{"compound": "diamond cubic elemental silicon", "space_group": "Fd-3m, no. 227", "system": "Re_{i} center, charge -1, spin 1, about Td symmetry, nucleus: Si with 4 Si at 2.35 to 2.36 Å, 8.17 Å from the atom with the most spin, mean of 12 alike", "method": "r2SCAN on HSE06 geometries", "remark": "sensitive to the k-mesh", "∫(ρ↑ − ρ↓) dV over the atom's Voronoi cell [electrons]": 0.007}